formula & system & theory & remark & result \\
\hline
amorphous SiO2 surface at a coverage of 4.1 OH per nm² & Si atom (in a molecule with no bond to the surface; bonded to 2 N and 2 C) of intact adsorbed SiMe2(NMe2)2, adsorbed at a surface density of 0.69 × 10¹⁴ per cm² & r2SCAN ΔSCF on r2SCAN+rVV10 geometries & its lab check passed, but had no case like this; one small patch, and a learned potential made the glass; the surface is metastable, as it has a lower form & Si 2p3/2 BE (vs. E_vac of the adsorbate-free surface, one-point calibration to experiment) 106.87 eV; ΔE_B(Si 2p3/2) relative to the substrate line -1.99 eV; initial-state contribution to the Si 2p3/2 core-level shift relative to the substrate peak -1.63 eV; final-state term of ΔE_B(Si 2p3/2) relative to the substrate peak -0.36 eV \\
Si(100)-(2×1), with one OH and one H on each dimer, and every OH on the same side of the row & surface Si atom (bonded to O and 2 Si, and to F of the adsorbate; 1.5 Å below the adsorbate-free surface's top heavy atom) beside reacted F2 (split into 2 × F (on Si)), coverage 0.85 per nm² & r2SCAN ΔSCF on r2SCAN+rVV10 geometries & other products may be lower & Si 2p3/2 BE (vs. E_vac of the adsorbate-free surface, one-point calibration to experiment) 105.54 eV; ΔE_B(Si 2p3/2) relative to the substrate line 1.97 eV; initial-state contribution to the Si 2p3/2 core-level shift relative to the substrate peak 1.10 eV; final-state term of ΔE_B(Si 2p3/2) relative to the substrate peak 0.87 eV \\
pristine CoSi2(111) terminated by a complete Si–Co–Si triple layer & surface Si atom (bonded to 3 Co and 2 Si, and to N of the adsorbate; 0.1 Å above the adsorbate-free surface's top heavy atom; one of 2 alike) beside intact adsorbed Zr(NEtMe)4, adsorbed at a surface density of 0.91 × 10¹⁴ per cm² & r2SCAN ΔSCF on r2SCAN+rVV10 geometries & its lab check passed, but had no case like this & Si 2p3/2 core-level binding energy (CLBE, Fermi-level reference, aligned to one measured peak) 99.38 eV; ΔE_B(Si 2p3/2) relative to the substrate line -0.01 eV; initial-state contribution to the Si 2p3/2 core-level shift relative to the substrate peak -0.05 eV; final-state term of ΔE_B(Si 2p3/2) relative to the substrate peak 0.04 eV \\
bare (010) surface of NiSi (space group Pnma, b < a and b < c) & surface Si atom (bonded to 4 Ni and Si, and to Cl of the adsorbate; 0.2 Å above the adsorbate-free surface's top heavy atom) beside reacted SiCl2 (split into ClSi (on Ni and Si) and Cl (on Si)), adsorbed at a surface density of 0.89 × 10¹⁴ per cm² & r2SCAN ΔSCF on r2SCAN+rVV10 geometries & its lab check passed, but had no case like this; the thin slab distorts; the surface is metastable, as it has a lower form; other products may be lower & Si 2p3/2 core-level binding energy (CLBE, Fermi-level reference, aligned to one measured peak) 99.95 eV; ΔE_B(Si 2p3/2) relative to the substrate line 0.38 eV; initial-state contribution to the Si 2p3/2 core-level shift relative to the substrate peak 0.30 eV; final-state term of ΔE_B(Si 2p3/2) relative to the substrate peak 0.08 eV \\
bare β-Si3N4 (10-10) surface & surface Si atom (bonded to 3 N, and to F of the adsorbate; 0.4 Å above the adsorbate-free surface's top heavy atom) beside reacted HF (split into F (on Si) and H (on N)), adsorbed at a surface density of 0.76 × 10¹⁴ per cm² & HSE06 ΔSCF on r2SCAN+rVV10 geometries & its lab check passed, but had no case like this; other products may be lower & Si 2p3/2 BE (vs. E_vac of the adsorbate-free surface, one-point calibration to experiment) 108.30 eV; ΔE_B(Si 2p3/2) relative to the substrate line 0.87 eV \\